[r2SCAN meta-GGA] triclinic CrLa2MgO6 [No. 2]: maximum atom-resolved spin moment = 1.970 Bohr magnetons
[DFT (PBE)] TeMoN2Br2 [P-6m2]: spin polarization P close to the Fermi level = -2.66 %
[PET-OMAD-S (machine-learned potential)] ZrMoS5 [Pm]: cell volume per atom = 22.0 Å³/atom
[HSE06 hybrid DFT] beta-RuP4: computed VBM–CBM gap = 1.95 eV; vs experiment: band gap = 0.64 eV (h, triclinic, powder, 400 to 550 K, thermal gap, twice the resistivity activation energy, resistivity vs temperature)
[DFT-LDA] monoclinic In2Ag2Si [No. 8]: mean density of states in a window of roughly ±0.2 eV centred on E_F = 0.374 states/eV per atom
[DFT (PBEsol)] orthorhombic GaCsOSe [No. 25], under 4 GPa pressure: mean density of states in a window of roughly ±0.2 eV centred on E_F = 0.229 states/eV per atom, mean magnitude of the group velocity on the Fermi surface = 3.718 10⁵ m/s
[DFT-LDA] orthorhombic SnAu2Ag [No. 25], uniaxially strained by +1.2% along [010] (remark: doubtful: the k-mesh, or the interpolation on it, may be too coarse): E_strained − E_unstrained = 0.819 meV per atom, uniaxial normal stress (compression negative) = 0.931 GPa
[DFT (PBEsol)] WCrO4 [P-421m], +1.5% biaxial strain in the (110) plane: lattice strain Δd/d_0 of the (110) planes = -0.517 %
[r2SCAN meta-GGA] trigonal GeSi2 [No. 156]: cell volume per atom = 20.9 Å³/atom
[PBE+D3(BJ)] NaCl-type LuTe: formation energy = -1.14 eV atom⁻¹
[PET-OMat-S (machine-learned potential)] Zr6AlSiC4 [P-6m2]: Voigt–Reuss–Hill shear modulus = 101.8 GPa, Hill Young's modulus E_H = 248.9 GPa, elastic constant C11 = 290.2 GPa, elastic constant C12 = 84.52 GPa, elastic constant C13 = 80.98 GPa, elastic constant C33 = 274.2 GPa
[HSE06@PBE] orthorhombic AlCd2AgS4 [No. 31]: computed lowest direct band-gap energy E_dir = 2.584 eV
[MACE-MPA-0 (machine-learned potential)] rhombohedral RuBiO3 [No. 161], biaxially strained by -1.6% in the (0001) plane: E_strained − E_unstrained = 4.429 meV per atom, mean in-plane stress σ_∥ (positive = tensile) = -3.376 GPa
[DFT (PBE)] PbSnAs2, sheet (remark: doubtful): ionisation energy = 4.21 eV
[DFT (PBE)] orthorhombic AlGaAsSb [No. 25]: cell volume per atom = 26.8 Å³/atom
[MACE-MPA-0+D3(BJ) (machine-learned potential)] monoclinic SnZnO3 [No. 12], uniaxially strained by +1.2% along [010]: cell volume per atom = 12.5 Å³/atom
[RPBE] orthorhombic LiNa2S3 [No. 38], biaxially strained by +1% in the (001) plane: harmonic average of the effective mass of holes over crystal directions = 0.932 m_0
[PET-MAD-S 1.6+D3(BJ) (machine-learned potential)] monoclinic NbTaK2O6 [No. 6], biaxially strained by -1.5% in the (001) plane: cell volume per atom = 12.6 Å³/atom
[SevenNet-0 (machine-learned potential)] tetragonal TiZrPb2O6 [No. 123] (remark: without LO-TO splitting): highest-frequency Γ mode without LO–TO splitting = 713 1/cm
[DFT (PBE)] rhombohedral AlScN2 [No. 166]: cell volume per atom = 10.0 Å³/atom
[r2SCAN meta-GGA] tetragonal IrSrBaO4 [No. 107], biaxially strained by +2.4% in the (001) plane: mean density of states in a window of roughly ±0.2 eV centred on E_F = 0.584 states/eV per atom, E_strained − E_unstrained = 15.26 meV per atom, mean in-plane stress σ_∥ (positive = tensile) = 6.683 GPa
[PET-MAD-S 1.6 (machine-learned potential)] TaHfC2 [P63mc] (remark: doubtful: it relaxed to a cell whose proportions differ from the given one's by over 8%): K_0 = 189 GPa
[PBE+U] cubic NiInF3 [No. 221]: a = 4.133 angstrom
[DFT (PBEsol)] tetragonal CdSnPbSe3 [No. 107], under 2 GPa pressure: a = 4.160 angstrom, c-axis length = 17.38 angstrom, mass density = 7.458 g/cm³, mean distance to the closest neighbouring atom = 2.787 angstrom, minimum first-shell coordination distance d_min of Cd = 2.734 angstrom, largest Cd–ligand distance in the first coordination shell = 2.942 angstrom